Simulation summary

At the r2SCAN level, Sc₄Pd₂CuAu intermetallic (R3̄m, No. 166) shows a per-atom electron population of the occupied Au(5d) states of 9.6 and an occupied Au 5d band center relative to the Fermi level of -5.50 eV. At the r2SCAN level, ThMn12-type ZrFe₁₂ (I4/mmm, No. 139) shows a per-atom electron population of the occupied Zr(4d) states of 3.1, an occupied Zr 4d band center relative to the Fermi level of -2.38 eV, a per-atom electron population of the occupied Fe(3d) states of 6.8 and an occupied Fe 3d band center relative to the Fermi level of -2.49 eV. At the r²SCAN+U level, MgVP2O7 (P-1) shows a second-order elastic constant C11 of 244 GPa, a second-order elastic constant C12 of 42.5 GPa, a second-order elastic constant C13 of 43.3 GPa, a second-order elastic constant C22 of 178 GPa, a second-order elastic constant C23 of 44.0 GPa and a second-order elastic constant C33 of 158 GPa. At the r2SCAN level, BaPtGeSi2 (I4mm) shows an unscreened Drude ħω_p of 4.52 eV, a lowest bare plasma energy over all polarisations of 3.54 eV, a lowest plasmon energy of 13.03 eV, an opaque-surface solar absorptance α_sol of 43 %, a visible light transmittance of a 10 nm film of 31 % and a width of the hyperbolic frequency range of 0.00 eV.